Calculated properties

With r2SCAN+rVV10, we obtain for orthorhombic GeO [No. 29] a spontaneous electric polarisation (Ps) of 80.9 μC/cm², a ferroelectric switching barrier (upper bound) of 108 meV per atom, an upper limit on the depth of the polar energy well of 108 meV per atom, an upper bound on the theoretical polarization switching field of 21.9 MV/cm and an energy difference ΔE (non-polar reference minus polar structure) of 108 meV per atom.
Calculations on monoclinic CsMgCl3·6H2O [No. 15] with r2SCAN yield a spontaneous electric polarisation (Ps) of 0.0 μC/cm².
Calculations on Cd4OS3 [Pmn21] with r2SCAN yield a spontaneous electric polarisation (Ps) of 55.7 μC/cm², a ferroelectric switching barrier (upper bound) of 65.0 meV per atom, an upper limit on the depth of the polar energy well of 65.0 meV per atom, an upper bound on the theoretical polarization switching field of 17.8 MV/cm and an energy difference ΔE (non-polar reference minus polar structure) of 65.0 meV per atom.
Calculations on orthorhombic MgAu2(SO4)4 [No. 43] with r2SCAN yield a spontaneous electric polarisation (Ps) of 11.7 μC/cm², a ferroelectric switching barrier (upper bound) of 15.5 meV per atom, an upper limit on the depth of the polar energy well of 15.5 meV per atom, an upper bound on the theoretical polarization switching field of 23.9 MV/cm and an energy difference ΔE (non-polar reference minus polar structure) of 15.5 meV per atom.
Calculations on cupromolybdite (Cu3Mo2O9) with r2SCAN yield a spontaneous electric polarisation (Ps) of 0.0 μC/cm².
Calculations on rhombohedral Li2ReO3 [No. 167] with r2SCAN yield a spontaneous electric polarisation (Ps) of 0.0 μC/cm².
Calculations on orthorhombic Zn3BeO4 [No. 31] with r2SCAN yield a spontaneous electric polarisation (Ps) of 94.7 μC/cm², a ferroelectric switching barrier (upper bound) of 136 meV per atom, an upper limit on the depth of the polar energy well of 136 meV per atom, an upper bound on the theoretical polarization switching field of 35.0 MV/cm and an energy difference ΔE (non-polar reference minus polar structure) of 136 meV per atom.
With r2SCAN, we obtain for wurtzite BeSe a spontaneous electric polarisation (Ps) of 69.8 μC/cm², a ferroelectric switching barrier (upper bound) of 204 meV per atom, an upper limit on the depth of the polar energy well of 204 meV per atom, an upper bound on the theoretical polarization switching field of 51.0 MV/cm and an energy difference ΔE (non-polar reference minus polar structure) of 204 meV per atom.
With r2SCAN+rVV10, we obtain for rhombohedral CsGeI3 a spontaneous electric polarisation (Ps) of 16.9 μC/cm², a ferroelectric switching barrier (upper bound) of 8.3 meV per atom, an upper limit on the depth of the polar energy well of 8.3 meV per atom, an upper bound on the theoretical polarization switching field of 3.1 MV/cm and an energy difference ΔE (non-polar reference minus polar structure) of 8.3 meV per atom.
Calculations on kappa-Al2O3 with r2SCAN yield a spontaneous electric polarisation (Ps) of 27.3 μC/cm², a ferroelectric switching barrier (upper bound) of 30.1 meV per atom, an upper limit on the depth of the polar energy well of 30.1 meV per atom, an upper bound on the theoretical polarization switching field of 30.5 MV/cm and an energy difference ΔE (non-polar reference minus polar structure) of 30.1 meV per atom.
With r2SCAN, we obtain for monoclinic CaTi2F10 [No. 5] a spontaneous electric polarisation (Ps) of 4.0 μC/cm², a ferroelectric switching barrier (upper bound) of 2.1 meV per atom, an upper limit on the depth of the polar energy well of 2.1 meV per atom, an upper bound on the theoretical polarization switching field of 9.5 MV/cm and an energy difference ΔE (non-polar reference minus polar structure) of 2.1 meV per atom.
Calculations on Ba3SrTi4O12 [I4mm] with r2SCAN yield a spontaneous electric polarisation (Ps) of 37.0 μC/cm², a ferroelectric switching barrier (upper bound) of 4.0 meV per atom, an upper limit on the depth of the polar energy well of 4.0 meV per atom, an upper bound on the theoretical polarization switching field of 2.1 MV/cm and an energy difference ΔE (non-polar reference minus polar structure) of 4.0 meV per atom.